First-principles data

| Formula | Case | Method | Remark | ⁷¹Ga NMR quadrupolar coupling parameter C_Q [MHz] |
|---|---|---|---|---|
| InGaZnO4 in the amorphous state | Ga atom (bonded to 4 O; 2.36 Å from the defect) at an O vacancy (charge +2; the missing O was bonded to 1 In, 1 Ga and 1 Zn; nearest metals In at 2.1 Å, Zn at 2.2 Å, Ga at 2.4 Å, Zn at 2.9 Å and Zn at 3.0 Å) | HSE06 on r2SCAN geometries | such values missed their lab check; a learned potential made the glass | 22.2 |